Q: What does MACE-MPA-0 (machine-learned potential) give for Co2Sn3 (space group P-4c2)?
A: The E_form is 0.03 eV atom⁻¹.

Task: estimate the SevenNet-0 (machine-learned potential) result for RbKNaCuF6 (space group F-43m).
Answer: E_form -2.29 eV atom⁻¹

Q: What does r²SCAN give for Fe3Co2Pt6Ni (space group Amm2, No. 38) (remark: doubtful: it includes the strain energy of another functional's geometry)?
A: The E_form is -0.25 eV atom⁻¹.

Q: What does SCAN+rVV10 give for MnCu2B4 (space group Immm) (remark: doubtful: it includes the strain energy of another functional's geometry)?
A: The E_form is 0.06 eV atom⁻¹.

Task: estimate the GGA-PBEsol result for HfMnRhFe (space group P-42m).
Answer: E_form -0.28 eV atom⁻¹

Q: What does HSE06 give for BaCeMn2O6 (space group P4/mmm) (remark: doubtful: the cell isn't fully relaxed)?
A: The E_form is -2.56 eV atom⁻¹.

Q: What does MS1 give for Ba3SrTa2O9 (space group P-3m1, No. 164)?
A: The E_form is -3.10 eV atom⁻¹.

Task: estimate the HSE06 result for Hf4InC3 (space group P63/mmc, No. 194) (remark: doubtful: it includes the strain energy of another functional's geometry).
Answer: E_form -1.00 eV atom⁻¹

Task: estimate the RPA@r2SCAN result for InPtAu6 (space group I4/mmm, No. 139).
Answer: E_form -0.12 eV atom⁻¹

Task: estimate the MACE-MPA-0 (machine-learned potential) result for BaRhAsO6 (space group P-31c, No. 163).
Answer: E_form -1.63 eV atom⁻¹

Task: estimate the GGA-PBEsol result for Mn2Rh3Ge (space group P63/mmc) (remark: not the ground state).
Answer: E_form -0.05 eV atom⁻¹

Task: estimate the PET-MAD-S 1.6 (machine-learned potential) result for K2TaBr6 (space group Fm-3m, No. 225).
Answer: E_form -1.57 eV atom⁻¹

Q: What does GGA-PBEsol give for Ba2ScTaO6 (space group P4/mmm, No. 123)?
A: The E_form is -3.27 eV atom⁻¹.

Q: What does HSE06 give for Nb2MoS4Se2 (space group P-6m2, No. 187) (remark: doubtful: it includes the strain energy of another functional's geometry)?
A: The E_form is -1.01 eV atom⁻¹.

Task: estimate the GGA-PBEsol result for ordered Cd0.75Mg0.25Se0.625Te0.375 (space group P3m1, No. 156).
Answer: E_form -0.62 eV atom⁻¹

Q: What does SG4 give for Sn4CdS4Te (space group I4/m, No. 87)?
A: The E_form is -0.38 eV atom⁻¹.

Task: estimate the GGA-PBEsol result for Ge2CdS2Te (space group P-3m1, No. 164).
Answer: E_form -0.26 eV atom⁻¹

Q: What does r2SCAN+D3(BJ) give for HfSbTe4 (space group C2, No. 5)?
A: The E_form is -0.49 eV atom⁻¹.

Q: What does r²SCAN give for Pb4ZnSeTe4 (space group Cm)?
A: The E_form is -0.48 eV atom⁻¹.

Task: estimate the OFR2 result for InAl2NSb2 (space group Cm, No. 8) (remark: doubtful: it includes the strain energy of another functional's geometry).
Answer: E_form -0.27 eV atom⁻¹

Q: What does MS0 give for Ga5N2PAs2 (space group R3m) (remark: doubtful: it includes the strain energy of another functional's geometry)?
A: The E_form is -0.13 eV atom⁻¹.

Task: estimate the GAM result for CaAgAs (space group P-6m2, No. 187).
Answer: E_form -0.34 eV atom⁻¹

Task: estimate the GGA-PBEsol result for ZrTa2Fe3 (space group P4/mmm, No. 123).
Answer: E_form -0.21 eV atom⁻¹

Task: estimate the GGA-PBEsol result for ordered K2CuAs0.5Sb0.5 (space group Amm2, No. 38).
Answer: E_form -0.31 eV atom⁻¹